## amorphous phase of In-Ga-Zn-O with 3:2:1 cation stoichiometry, O atom (bonded to 3 In and 1 Ga; 2.49 Å from the defect) at an O vacancy (charge 0; the missing O was bonded to 2 In, 1 Ga and 1 Zn; nearest metals In at 1.7 Å, Ga at 1.8 Å, Zn at 2.2 Å, In at 2.4 Å and In at 3.4 Å)
HSE06 on r2SCAN geometries results
remark: such values missed their lab check; a learned potential made the glass
¹⁷O quadrupole coupling C_Q (eQV_zz/h): 3.04 MHz

## amorphous phase of In-Ga-Zn-O with 2:3:1 cation stoichiometry, O atom (bonded to 1 In and 2 Zn at 1.92 to 2.06 Å), defect-free, quenched sample 6
HSE06 on r2SCAN geometries results
remark: such values missed their lab check; a learned potential made the glass
¹⁷O quadrupole coupling C_Q (eQV_zz/h): 3.98 MHz

## a-In-Zn-O (cation ratio In:Zn = 2:1), O atom (bonded to 3 In and 1 Zn; to 2 In and 1 Zn without the defect; 3.54 Å from the defect) at interstitial H (charge +1; as a hydroxyl; nearest metals Zn at 2.3 Å, Zn at 2.4 Å, In at 2.7 Å, Zn at 2.9 Å and In at 2.9 Å)
r²SCAN results
remark: such values missed their lab check; a learned potential made the glass
¹⁷O quadrupole coupling C_Q (eQV_zz/h): -1.21 MHz
ηQ: 0.84

## a-In-Ga-O (cation ratio In:Ga = 2:1), O atom (bonded to 1 In and 2 Ga; 3.47 Å from the defect) at interstitial H (charge -1; as H on metal; nearest metals In at 1.8 Å, Ga at 2.5 Å, Ga at 2.8 Å, Ga at 2.9 Å and Ga at 3.0 Å)
HSE06 on r2SCAN geometries results
remark: such values missed their lab check; a learned potential made the glass; usually not the lowest form at this charge; includes a lasting rearrangement of the glass
¹⁷O quadrupole coupling C_Q (eQV_zz/h): 6.08 MHz